Calculated properties

At the rev-vdW-DF2 level, the reaction Co(Me-amd)2* → Co(CH3NC(CH2)NCH3)(Me-amd)* + H* on Si-terminated CoSi2(111) precovered with 2.0 Me-amd per nm² (1.49 nm² cell, Me-amd: N,N'-dimethylacetamidinate) (remark: the layer rearranges into a higher form than its reference, and a lower one may exist) shows a TS C···H distance (bond cleavage) of 1.40 Å, a modulus of the imaginary harmonic frequency of the transition structure on a rigid slab of 982 cm^-1, a transition-state net Bader charge of the adsorbate of -2.05 e and a ZPE correction to the forward barrier of -0.22 eV.